Computed values

[DFT (PBEsol)] Ca2HfO4 member of the Ruddlesden-Popper homologous series, (001) film, ε_biaxial = 0%, SG Pbca, ideal RP axes a ≤ b (remark: the same calculation in PBEsol on the r2SCAN+rVV10 structure missed its lab check): optical dielectric constant ε_opt (E ∥ a) = 4.06, optical dielectric constant along the b axis = 4.06, electronic (ion-clamped) permittivity along c = 3.99
[DFT (PBEsol)] Ba-doped SrTiO3 perovskite (1 Ba replacing Sr per 4 f.u.), epitaxial (110) film, misfit strain 0%, Pm symmetry, a ≤ b in pseudocubic notation (remark: the same calculation in PBEsol on the r2SCAN+rVV10 structure missed its lab check; for one orientation of the dopants): optical dielectric constant ε_opt (E ∥ a) = 6.13, optical dielectric constant along the b axis = 6.13, electronic (ion-clamped) permittivity along c = 6.18
[DFT-LDA] perovskite PbTiO3, (001) film at -1% biaxial strain, space group P4mm, pseudocubic axes a ≤ b (remark: the same calculation in PBEsol on the r2SCAN+rVV10 structure missed its lab check; functionals give different space groups): optical dielectric constant ε_opt (E ∥ a) = 7.73, optical dielectric constant along the b axis = 7.73, electronic (ion-clamped) permittivity along c = 7.25
[PBEsol on r²SCAN+rVV10 geometries] perovskite phase of SrTiO3, (001) film at +2% biaxial strain, space group Ima2, pseudocubic axes a ≤ b (remark: this method missed its lab check): optical dielectric constant ε_opt (E ∥ a) = 5.69, optical dielectric constant along the b axis = 5.69, electronic (ion-clamped) permittivity along c = 6.10
[DFT-LDA] perovskite SrHfO3:Ga,Nb (1 Ga_Hf + 1 Nb_Hf per 8 f.u.), stress-free P-1 structure, most stable ordering found, pseudocubic frame with a ≤ b ≤ c (remark: the same calculation in PBEsol on the r2SCAN+rVV10 structure missed its lab check): optical dielectric constant ε_opt (E ∥ a) = 4.58, optical dielectric constant along the b axis = 4.59, electronic (ion-clamped) permittivity along c = 4.57
[DFT (PBEsol)] rutile TiO2 codoped with 1 Al_Ti and 1 P_Ti per 16 f.u., most stable of the configurations tested, unstressed P1 structure, axes as in ideal rutile with a ≤ b (remark: the same calculation in PBEsol on the r2SCAN+rVV10 structure missed its lab check; the rutile cell can't hold a distortion that may lower it): optical dielectric constant ε_opt (E ∥ a) = 6.21, optical dielectric constant along the b axis = 6.27, electronic (ion-clamped) permittivity along c = 7.48
[DFT (PBEsol)] perovskite phase of RbTaO3, stress-free, space group Amm2, pseudocubic axes a ≤ b ≤ c (remark: the same calculation in PBEsol on the r2SCAN+rVV10 structure missed its lab check; its symmetry isn't settled; one mode may be slightly unstable): optical dielectric constant ε_opt (E ∥ a) = 5.66, optical dielectric constant along the b axis = 5.47, electronic (ion-clamped) permittivity along c = 5.45
[DFT (PBEsol)] perovskite phase of NaTaO3, (001) film at -3% biaxial strain, space group Pna21, pseudocubic axes a ≤ b (remark: the same calculation in PBEsol on the r2SCAN+rVV10 structure missed its lab check): optical dielectric constant ε_opt (E ∥ a) = 5.21, optical dielectric constant along the b axis = 5.21, electronic (ion-clamped) permittivity along c = 5.08